La2NiRh3As4 [P-4m2] by DFT (r2SCAN) => electrons per atom (filled shells, Rh 4d) 8.3, band centre from the Fermi level (filled shells, Rh 4d) -2.87 eV, electrons per atom (filled shells, As 4s) 1.5, band centre from the Fermi level (filled shells, As 4s) -11.76 eV, electrons per atom (filled shells, As 4p) 3.5, band centre from the Fermi level (filled shells, As 4p) -4.09 eV
Y4PTeSe2 [P2/m] by r²SCAN+rVV10 => electrons per atom (filled shells, Y 4d) 2.1, electrons per atom (filled shells, P 3p) 3.9, band centre from the Fermi level (filled shells, P 3p) -3.54 eV, electrons per atom (filled shells, Te 5s) 1.6, band centre from the Fermi level (filled shells, Te 5s) -12.88 eV, electrons per atom (filled shells, Te 5p) 4.5
Sr₂RhIr₃Si₄ (strontium rhodium iridium silicide) [P4̄m2] by DFT (r2SCAN) => electrons per atom (filled shells, Rh 4d) 8.5, band centre from the Fermi level (filled shells, Rh 4d) -3.24 eV, electrons per atom (filled shells, Ir 5d) 8.2, band centre from the Fermi level (filled shells, Ir 5d) -3.31 eV, electrons per atom (filled shells, Si 3p) 2.8, band centre from the Fermi level (filled shells, Si 3p) -4.02 eV
ordered CaSe₀.₅S₀.₅ [P4/nmm] by DFT (r2SCAN) => electrons per atom (filled shells, Se 4p) 5.4, band centre from the valence band top (filled shells, Se 4p) -1.44 eV, electrons per atom (filled shells, S 3p) 5.4, band centre from the valence band top (filled shells, S 3p) -1.66 eV
MgV₂O₁₀P₂ [P1] by r²SCAN+U => electrons per atom (filled shells, V 3d) 2.9, band centre from the valence band top (filled shells, V 3d) -3.71 eV, electrons per atom (filled shells, P 3p) 1.0, band centre from the valence band top (filled shells, P 3p) -6.52 eV, electrons per atom (filled shells, O 2p) 5.0, band centre from the valence band top (filled shells, O 2p) -4.17 eV
Mn₂MgCuBa₂F₁₄ [P1̄] by r²SCAN+U => electrons per atom (filled shells, Ba 5p) 6.0, band centre from the valence band top (filled shells, Ba 5p) -10.45 eV, electrons per atom (filled shells, Cu 3d) 9.1, band centre from the valence band top (filled shells, Cu 3d) -3.34 eV, electrons per atom (filled shells, Mn 3d) 4.8, band centre from the valence band top (filled shells, Mn 3d) -3.77 eV
C₂₄H₂₂K₂O₁₂P₄ [P1̄] by r²SCAN+rVV10 => electrons per atom (filled shells, P 3p) 1.3, band centre from the valence band top (filled shells, P 3p) -5.99 eV, electrons per atom (filled shells, O 2p) 5.0, band centre from the valence band top (filled shells, O 2p) -3.55 eV
Mg4RhCu3 [P4/mmm] by DFT (r2SCAN) => electrons per atom (filled shells, Rh 4d) 9.0, band centre from the Fermi level (filled shells, Rh 4d) -2.17 eV, electrons per atom (filled shells, Cu 3d) 9.9, band centre from the Fermi level (filled shells, Cu 3d) -3.18 eV
LaIrIn5 [P4/mmm] by DFT (r2SCAN) => electrons per atom (filled shells, In 5s) 1.1, band centre from the Fermi level (filled shells, In 5s) -5.66 eV, electrons per atom (filled shells, In 5p) 1.9, band centre from the Fermi level (filled shells, In 5p) -3.13 eV
Gd₄OsBr₄ (gadolinium osmium bromide) [C2/c] by r²SCAN+rVV10 => electrons per atom (filled shells, Br 4p) 5.3, band centre from the valence band top (filled shells, Br 4p) -5.69 eV
C₁₅H₁₂O₂ [P2₁] by r²SCAN+rVV10 => electrons per atom (filled shells, C 2p) 2.8, band centre from the valence band top (filled shells, C 2p) -4.33 eV, electrons per atom (filled shells, H 1s) 0.7, band centre from the valence band top (filled shells, H 1s) -5.14 eV, electrons per atom (filled shells, O 2p) 4.4, band centre from the valence band top (filled shells, O 2p) -4.12 eV
AmCm₃(PO₄)₄ [Cm] by DFT (r2SCAN) => electrons per atom (filled shells, Am 6d) 1.1, band centre from the valence band top (filled shells, Am 6d) -5.20 eV, electrons per atom (filled shells, Am 5f) 6.2, band centre from the valence band top (filled shells, Am 5f) -0.48 eV, electrons per atom (filled shells, Cm 6d) 1.1, band centre from the valence band top (filled shells, Cm 6d) -5.15 eV
Li₂TlNbS₄ (lithium thallium niobium sulfide) [I4̄2m] by DFT (r2SCAN) => electrons per atom (filled shells, Tl 6s) 1.9, band centre from the valence band top (filled shells, Tl 6s) -3.77 eV, electrons per atom (filled shells, Tl 6p) 0.9, electrons per atom (filled shells, Nb 4d) 3.8, electrons per atom (filled shells, S 3p) 4.7, band centre from the valence band top (filled shells, S 3p) -2.07 eV
CsKSnS₃ (cesium potassium tin sulfide) [C2/m] by r²SCAN+rVV10 => electrons per atom (filled shells, Sn 5p) 2.0, electrons per atom (filled shells, S 3p) 4.9, band centre from the valence band top (filled shells, S 3p) -1.22 eV
Hf₆IrTe₂ (hafnium iridium telluride) [P6̄2m] by DFT (r2SCAN) => electrons per atom (filled shells, Te 5p) 4.1, band centre from the Fermi level (filled shells, Te 5p) -5.55 eV
intermetallic Re₆CoPd [P6̄m2] by DFT (r2SCAN) => electrons per atom (filled shells, Re 5d) 5.9, band centre from the Fermi level (filled shells, Re 5d) -3.17 eV, electrons per atom (filled shells, Co 3d) 7.8, band centre from the Fermi level (filled shells, Co 3d) -1.55 eV, electrons per atom (filled shells, Pd 4d) 9.0, band centre from the Fermi level (filled shells, Pd 4d) -4.44 eV
intermetallic SrPdPtIn₂ [P4/nmm] by DFT (r2SCAN) => electrons per atom (filled shells, In 5p) 2.2, band centre from the Fermi level (filled shells, In 5p) -2.75 eV
intermetallic NbMnNiIr [Pmmm] by DFT (r2SCAN) => electrons per atom (filled shells, Nb 4d) 4.3, band centre from the Fermi level (filled shells, Nb 4d) -3.28 eV, electrons per atom (filled shells, Mn 3d) 5.7, band centre from the Fermi level (filled shells, Mn 3d) -2.68 eV, electrons per atom (filled shells, Ni 3d) 8.8, band centre from the Fermi level (filled shells, Ni 3d) -2.11 eV
La12AgAl3 [P4/mmm] by DFT (r2SCAN) => electrons per atom (filled shells, Al 3p) 2.1, band centre from the Fermi level (filled shells, Al 3p) -1.19 eV
YMg30CrO32 [P4/mmm] by r²SCAN+U => electrons per atom (filled shells, Y 4d) 1.4, band centre from the Fermi level (filled shells, Y 4d) -8.53 eV, electrons per atom (filled shells, Cr 3d) 5.0, band centre from the Fermi level (filled shells, Cr 3d) -1.44 eV, electrons per atom (filled shells, O 2p) 5.5, band centre from the Fermi level (filled shells, O 2p) -7.29 eV
MnThTe₃ (manganese thorium telluride) [Cmcm] by r²SCAN+rVV10 => electrons per atom (filled shells, Mn 3d) 5.4, band centre from the valence band top (filled shells, Mn 3d) -3.69 eV, electrons per atom (filled shells, Th 6d) 2.5, electrons per atom (filled shells, Th 5f) 0.6, band centre from the valence band top (filled shells, Th 5f) -2.00 eV, electrons per atom (filled shells, Te 5s) 1.7
CeMgSi₂ (cerium magnesium silicide) [I4₁/amd] by DFT (r2SCAN) => electrons per atom (filled shells, Ce 5d) 2.4, band centre from the Fermi level (filled shells, Ce 5d) -2.53 eV, electrons per atom (filled shells, Ce 4f) 1.2, band centre from the Fermi level (filled shells, Ce 4f) -0.41 eV, electrons per atom (filled shells, Si 3p) 3.1, band centre from the Fermi level (filled shells, Si 3p) -3.32 eV
intermetallic Cu₂Ag₅ [I4/mmm] by DFT (r2SCAN) => electrons per atom (filled shells, Cu 3d) 9.8, band centre from the Fermi level (filled shells, Cu 3d) -2.53 eV, electrons per atom (filled shells, Ag 4d) 9.9, band centre from the Fermi level (filled shells, Ag 4d) -4.93 eV
intermetallic YScMgCo [P4mm] by DFT (r2SCAN) => electrons per atom (filled shells, Y 4d) 2.4, band centre from the Fermi level (filled shells, Y 4d) -1.63 eV, electrons per atom (filled shells, Sc 3d) 2.0, band centre from the Fermi level (filled shells, Sc 3d) -1.50 eV, electrons per atom (filled shells, Co 3d) 7.8, band centre from the Fermi level (filled shells, Co 3d) -2.10 eV
intermetallic Mg₈RhZn₂ [C2/m] by DFT (r2SCAN) => electrons per atom (filled shells, Rh 4d) 9.1, band centre from the Fermi level (filled shells, Rh 4d) -2.11 eV, electrons per atom (filled shells, Zn 3d) 10, band centre from the Fermi level (filled shells, Zn 3d) -7.52 eV
Sc₃Zr₃NiTe₂ (scandium zirconium nickel telluride) [P6̄2m] by DFT (r2SCAN) => electrons per atom (filled shells, Te 5s) 1.6, band centre from the Fermi level (filled shells, Te 5s) -12.78 eV, electrons per atom (filled shells, Te 5p) 4.4, band centre from the Fermi level (filled shells, Te 5p) -4.64 eV
Nb3AsS3 [P63/m] by DFT (r2SCAN) => electrons per atom (filled shells, Nb 4d) 4.2, band centre from the Fermi level (filled shells, Nb 4d) -2.99 eV, electrons per atom (filled shells, As 4s) 1.5, band centre from the Fermi level (filled shells, As 4s) -11.75 eV, electrons per atom (filled shells, As 4p) 3.6, band centre from the Fermi level (filled shells, As 4p) -3.72 eV
Zr3Mo [Imm2] by DFT (r2SCAN) => electrons per atom (filled shells, Zr 4d) 3.0, band centre from the Fermi level (filled shells, Zr 4d) -1.53 eV, electrons per atom (filled shells, Mo 4d) 5.5, band centre from the Fermi level (filled shells, Mo 4d) -1.46 eV
CsRaSiO₄H [P2₁] by DFT (r2SCAN) => electrons per atom (filled shells, Cs 5p) 5.9, band centre from the valence band top (filled shells, Cs 5p) -6.80 eV, electrons per atom (filled shells, H 1s) 0.4, band centre from the valence band top (filled shells, H 1s) -6.86 eV, electrons per atom (filled shells, Si 3p) 1.0, band centre from the valence band top (filled shells, Si 3p) -3.45 eV
Ti₃Zn₃N (titanium zinc nitride) [Fd3̄m] by DFT (r2SCAN) => electrons per atom (filled shells, Ti 3d) 2.9, band centre from the Fermi level (filled shells, Ti 3d) -1.84 eV, electrons per atom (filled shells, Zn 3d) 9.9, band centre from the Fermi level (filled shells, Zn 3d) -7.57 eV, electrons per atom (filled shells, N 2p) 4.2, band centre from the Fermi level (filled shells, N 2p) -5.03 eV
intermetallic HfPdGa₂ [Pnma] by DFT (r2SCAN) => electrons per atom (filled shells, Ga 4p) 2.3, band centre from the Fermi level (filled shells, Ga 4p) -3.90 eV
Zr2Pt4Al3 [Cmce] by DFT (r2SCAN) => electrons per atom (filled shells, Zr 4d) 2.9, band centre from the Fermi level (filled shells, Zr 4d) -2.63 eV, electrons per atom (filled shells, Pt 5d) 9.0, band centre from the Fermi level (filled shells, Pt 5d) -4.18 eV, electrons per atom (filled shells, Al 3p) 2.3, band centre from the Fermi level (filled shells, Al 3p) -4.08 eV